First-principles data

We ran PET-OMat-S (machine-learned potential) on Y2HfZrRh12 (I4/mmm) (remark: without LO-TO splitting) and found that its top optical phonon is 216 cm⁻¹.
When CeCu2Si2 (#139) is calculated with MACE-MPA-0 (machine-learned potential) (remark: without LO-TO splitting), the top optical phonon is 409 cm⁻¹.
When PtReS4 (#12) is calculated with rev-vdW-DF2 (remark: without LO-TO splitting), the top optical phonon is 373 cm⁻¹.
We ran PET-OMAD-S (machine-learned potential) on tetragonal PtS (-1.5% (001) biaxial strain) (remark: without LO-TO splitting) and found that its top optical phonon is 463 cm⁻¹.
We ran HSE06 hybrid DFT on BeCu3O4 (#215) (remark: without LO-TO splitting) and found that its top optical phonon is 737 cm⁻¹.
When C4H10Br2CuN10 (#2) is calculated with r2SCAN+D3(BJ) (remark: without LO-TO splitting), the top optical phonon is 3496 cm⁻¹.
We ran DFT (PBEsol) on MnRu2In3 (P4/mmm) (remark: without LO-TO splitting) and found that its top optical phonon is 209 cm⁻¹.
When V5Mn3 (#123) is calculated with PET-OMat-S (machine-learned potential) (remark: without LO-TO splitting), the top optical phonon is 351 cm⁻¹.
When C6H21GaN3P (#9) is calculated with rVV10 (remark: without LO-TO splitting), the top optical phonon is 3057 cm⁻¹.
When HfPt2S6 (#162) is calculated with DFT-LDA (remark: without LO-TO splitting), the top optical phonon is 352 cm⁻¹.
We ran PET-OMAD-S (machine-learned potential) on WSe3 (#127) (remark: without LO-TO splitting) and found that its top optical phonon is 346 cm⁻¹.
When Cs2PoI6 (Fm-3m) is calculated with DFT (PBEsol) (remark: without LO-TO splitting), the top optical phonon is 141 cm⁻¹.
When MgBi2O6 (#162) is calculated with MACE-MPA-0 (machine-learned potential) (remark: without LO-TO splitting), the top optical phonon is 533 cm⁻¹.
When Sr2ZrO2Se2 (#139) is calculated with DFT-LDA (remark: without LO-TO splitting), the top optical phonon is 455 cm⁻¹.
When Co4Ni3Pd (P2/m) is calculated with MACE-MPA-0 (machine-learned potential) (remark: without LO-TO splitting), the top optical phonon is 272 cm⁻¹.
We ran DFT (PBEsol) on SrSbO3 (#12) (remark: without LO-TO splitting) and found that its top optical phonon is 586 cm⁻¹.
We ran DFT (PBEsol) on an ultrathin sheet of InS (remark: without LO-TO splitting) and found that its top optical phonon is 291 cm⁻¹.
We ran rVV10 on C4H6I2N2Zn (#63) (at p = 2 GPa) (remark: without LO-TO splitting) and found that its top optical phonon is 3092 cm⁻¹.
When Na2SrSe2 (#164) is calculated with DFT (PBEsol) (remark: without LO-TO splitting), the top optical phonon is 191 cm⁻¹.
We ran PET-MAD-S 1.6 (machine-learned potential) on SnSi6C3Ge4 (#160) (remark: without LO-TO splitting) and found that its top optical phonon is 815 cm⁻¹.
When Na4TaNb3N8 (#81) is calculated with SevenNet-l3i5 (machine-learned potential) (remark: without LO-TO splitting), the top optical phonon is 886 cm⁻¹.
When IrGe (#194) is calculated with PET-OMAD-S (machine-learned potential) (remark: without LO-TO splitting), the top optical phonon is 227 cm⁻¹.
We ran DFT (PBEsol) on Zn2InPN4 (I-4) (remark: without LO-TO splitting) and found that its top optical phonon is 847 cm⁻¹.
We ran PET-OMat-S (machine-learned potential) on Pd6NiGa (P4/mmm) (remark: without LO-TO splitting) and found that its top optical phonon is 215 cm⁻¹.